{"compound": "Ba5Ag2Ga", "space_group": "I4/mcm, no. 140", "method": "r2SCAN meta-GGA", "AU": 1.2}
{"compound": "AgSn2TeSe3", "space_group": "R-3m, no. 166", "method": "r²SCAN+rVV10", "AU": 9.4}
{"compound": "Fe3Al", "space_group": "I4/mmm", "method": "r2SCAN meta-GGA", "AU": 4.7}
{"compound": "FeNi5Zn4", "space_group": "P4/mmm, no. 123", "method": "r2SCAN meta-GGA", "AU": 2.6}
{"compound": "La2MgAg4In3", "space_group": "P-4m2", "method": "r2SCAN meta-GGA", "AU": 1.1}
{"compound": "Sr4Ga3Sn", "space_group": "Pmm2, no. 25", "method": "r2SCAN meta-GGA", "AU": 0.31}
{"compound": "Sc8Ru2Al", "space_group": "Imm2, no. 44", "method": "r2SCAN meta-GGA", "AU": 1.8}
{"compound": "Ca2NiPt4Ga3", "space_group": "P-4m2, no. 115", "method": "r2SCAN meta-GGA", "AU": 0.23}
{"compound": "Zr6MnSe2", "space_group": "P-62m, no. 189", "method": "r2SCAN meta-GGA", "AU": 0.24}
{"compound": "MoMnSb", "space_group": "F-43m, no. 216", "method": "r2SCAN meta-GGA", "AU": 1.3}